DFT results

Formula & Space group & Case & Functional & Remark & Result \\
\hline
NiAl (CsCl structure) Σ3 (112)[1-10] STGB containing Cu substituted for Al & - & GB solute coverage = 4.98 atoms nm⁻² & PBEsol + Landauer transport & the same calculation in r2SCAN missed its lab check on pure metals' clean boundaries; may not be converged & increase in resistance-area product over the clean boundary 0.119 fΩ m²; areal resistance 0.399 fΩ m²; electron reflection coefficient R (mean) 29.5 %; ballistic Landauer conductance per unit area 0.7398 ×10¹⁵ S/m² \\
wurtzite AlN alloyed with Be and Si at 8.33% and 8.33% of the cation sites, respectively & - & zero stress, one Al40Be4Si4N48 special quasirandom structure (SQS) & r²SCAN & not checked against measurements & lattice parameter a 3.075 Å; c-axis lattice parameter 4.929 Å \\
gallium zinc oxide (amorphous, 5 Ga per 1 Zn) & - & Ga atom (bonded to 5 O at 1.84 to 2.11 Å), defect-free, melt-quenched sample 1 & HSE06 on r2SCAN geometries & such values missed their lab check; a learned potential made the glass & ⁷¹Ga quadrupole coupling constant (C_Q) 14.1 MHz \\
orthorhombic Pca21 ZrO2 in which Y takes 12.5% of the metal sites by filling one adjacent metal plane after another normal to the a axis and 3.12% of the O atoms are removed to balance the charge & - & no applied stress, Zr28Y4O62 supercell, polarization reversed uniformly by way of the tetragonal phase & r2SCAN+rVV10 & not checked against measurements; the polar phase is strongly distorted; includes an atom's hop to another site & energy barrier for polarization reversal 12.4 meV per formula unit; reaction energy of polarization switching, E_final − E_initial, without dopant rearrangement 0.0 meV per formula unit \\
single N-for-O substitution in an amorphous oxide with cation composition In:Ga:Zn = 5:1:3 & - & at the oxygen site bound to zinc at 1.91 and 1.99 Å and to indium at 2.25 Å before defect formation & DD-PBE0 & a learned potential made the glass; not checked against measurements, and a related check on crystals missed; a single hole may be bound too weakly; one site in one model & transition level ε(1+/0) measured down from the CBM 0.46 eV; transition level ε(0/1-) measured down from the CBM 0.96 eV; transition level ε(1+/0) measured from the VBM 2.18 eV; transition level ε(0/1-) measured from the VBM 1.68 eV \\
indium gallium oxide (amorphous, 1 In per 1 Ga) & - & O atom (bonded to 1 In and 2 Ga; 2.92 Å from the defect) at an O vacancy (charge 0; the missing O was bonded to 3 Ga; nearest metals Ga at 1.5 Å, Ga at 1.7 Å, Ga at 2.5 Å, In at 3.0 Å and Ga at 3.3 Å) & LAK on r2SCAN geometries & such values missed their lab check; a learned potential made the glass & ¹⁷O C_Q 5.76 MHz \\
freestanding (110)-oriented tetragonal Hf0.5Zr0.5O2 (P42/nmc) thin film with a thickness of 6 cation layers & - & cations ordered in alternating Hf and Zr planes, 1 H2O added to each face of the 26 Å² surface cell, Miller indices for a 3.6 × 3.6 × 5.2 Å cell & r2SCAN+rVV10 & not checked against measurements; it may have no barrier to the lower form; only metastable & vertical distance from cation layer 1 to cation layer 2, counted from the surface and averaged over the upper and lower faces 2.560 Å; vertical distance from cation layer 2 to cation layer 3, counted from the surface and averaged over the upper and lower faces 2.518 Å; vertical distance from cation layer 3 to cation layer 4, counted from the surface and averaged over the upper and lower faces 2.570 Å \\
bare anatase-phase TiO2 (101) substrate & - & surface O atom (bonded to 3 Ti, and to Hf of the adsorbate; 0.5 Å below the adsorbate-free surface's top heavy atom) beside the adsorbed product of the step Hf(NMe2)4 → Hf(NMe2)3* + NMe2*, adsorbate coverage of 0.86 per nm² & r2SCAN on r2SCAN+rVV10 geometries & the product may have lower forms & ground-state Bader charge of O -1.27 e; net Bader charge of the core-ionized oxygen atom, core-hole charge included -0.81 e \\
3C-SiC & F-43m, #216 & Nb(C) & HSE06 & less sure for a partly filled d or f shell; a charge may not be stable & transition level ε(3+/2+) measured from the VBM 0.58 eV; transition level ε(3+/2+) measured down from the CBM 1.65 eV; transition level ε(2+/1+) measured from the VBM 0.73 eV; transition level ε(2+/1+) measured down from the CBM 1.50 eV \\
tetragonal (P42/nmc) Hf0.25Zr0.75O2 with uncompensated vacancies on 1.56% of the O sites & - & stress-free, one quasi-random Zr24Hf8O63 cell & PBEsol & the same calculation in r2SCAN+rVV10 missed its lab check & total energy difference with respect to the polar Pca2_1 polymorph 36.4 meV per formula unit \\
pair of neutral Si and K atoms in vacuum & - & lowest electronic state found, relative to the separated-atom limit & scalar-relativistic ωB97M-V & not checked against measurements & two-body interaction energy at 1 Å separation 82.78 eV; two-body interaction energy at 1.1 Å separation 54.78 eV; two-body interaction energy at 1.2 Å separation 36.28 eV; two-body interaction energy at 1.3 Å separation 24.28 eV; two-body interaction energy at 1.4 Å separation 16.51 eV; two-body interaction energy at 1.5 Å separation 11.42 eV \\
amorphous HfO2 with 6.7 OH per nm² & - & H2O adsorbed on a full inhibitor layer of ethanol (bound by EtOH + OH* → C2H5O* + H2O; 5.9 per nm²), 1.19 nm² cell & r2SCAN+rVV10 & one patch of a glass that a learned potential made; the reference surface relaxed to a lower form & shortest oxygen–hafnium distance, from the molecule to the surface 2.37 Å; shortest hydrogen–oxygen distance, from the molecule to the surface 1.83 Å; Bader net charge of the adsorbate 0.00 e \\